{"formula": "purple plague (AuAl2)", "case": "gold-site silver, site fraction 1/8", "xc": "DFT-PBEsol", "energy of substitution [eV]": 1.30}
{"formula": "Cs2MnCl6", "sg": "Fm-3m", "case": "(110) surface, 3.6 Å film", "xc": "DFT-HSE06", "surface energy [J/m²]": 0.12}